DFT results

According to r2SCAN, YbCuP [P-62m] has a shear modulus G of 47 GPa and an E-modulus of 121 GPa.

According to r2SCAN, EuAu2Ge2 [I4/mmm] has a shear modulus G of 26 GPa and an E-modulus of 70 GPa.

According to r2SCAN, Sc3Zr2In3 [P63/mcm] has a shear modulus G of 40 GPa and an E-modulus of 103 GPa.

According to r2SCAN+U, MgCr$_{2}$O$_{4}$ (magnesium chromite) [Fd$\bar{3}$m] has a shear modulus G of 76.7 GPa and an E-modulus of 202 GPa.

According to r2SCAN+U, MnO$_{3}$ (manganese(VI) oxide) [Pm$\bar{3}$m] (no spin) has a shear modulus G of 113 GPa and an E-modulus of 288 GPa.

According to r2SCAN, CuCrS$_{2}$ (copper chromium disulfide) [R3m] has a shear modulus G of 47 GPa and an E-modulus of 123 GPa.

According to r2SCAN, BaNiP [P6$_{3}$/mmc] has a shear modulus G of 36 GPa and an E-modulus of 92 GPa.

At the r2SCAN level, MoRuGe [Pnma] (no spin) shows a shear modulus G of 75 GPa and an E-modulus of 204 GPa.

At the r2SCAN level, CaGd2SnC [P4/mmm] shows a shear modulus G of 58.6 GPa and an E-modulus of 138 GPa.

According to r2SCAN, V3CrAl2C2 [P3m1] (no spin) has a shear modulus G of 140 GPa and an E-modulus of 338 GPa.

According to r2SCAN, Ba$_{2}$LaNbO$_{6}$ [C2/m] has a shear modulus G of 42 GPa and an E-modulus of 114 GPa.

According to r2SCAN, Ni$_{3}$PtGa$_{4}$ [R3] has a shear modulus G of 67 GPa and an E-modulus of 178 GPa.

According to r2SCAN, marcasite LiO2 [Pnnm] has a shear modulus G of 38 GPa and an E-modulus of 92 GPa.

According to r2SCAN, CaSm$_{4}$Ni$_{2}$B$_{6}$ [R$\bar{3}$m] has a shear modulus G of 61.1 GPa and an E-modulus of 146 GPa.

According to PBE, Na3SbS3 [R3c] has a shear modulus G of 9 GPa and an E-modulus of 23 GPa.

At the r2SCAN level, CoRhGe$_{2}$ [P2$_{1}$/m] shows a shear modulus G of 81 GPa and an E-modulus of 208 GPa.

According to PBE, Pd2O3 [Cmmm] has a shear modulus G of 48 GPa and an E-modulus of 131 GPa.

At the r2SCAN+rVV10 level, TlPb$_{2}$Br$_{5}$ (thallium dilead pentabromide) [I4/mcm] shows a shear modulus G of 13 GPa and an E-modulus of 33 GPa.

At the PBE level, MnP-type IrSi [Pnma] shows a shear modulus G of 83.6 GPa and an E-modulus of 222 GPa.

According to r2SCAN, ordered Zr$_{0.5}$Ti$_{0.5}$Se [P2$_{1}$/m] has a shear modulus G of 62 GPa and an E-modulus of 151 GPa.

According to r2SCAN, LaPtGa [P-62m] has a shear modulus G of 34 GPa and an E-modulus of 92 GPa.

At the r2SCAN+rVV10 level, Tl$_{2}$Ba$_{2}$Se$_{3}$ [R$\bar{3}$m] shows a shear modulus G of 13 GPa and an E-modulus of 33 GPa.

At the r2SCAN+rVV10 level, TlC4F [P1] shows a shear modulus G of 51 GPa and an E-modulus of 126 GPa.

According to r2SCAN, ZrNi$_{2}$Al$_{5}$ [I4/mmm] has a shear modulus G of 95 GPa and an E-modulus of 230 GPa.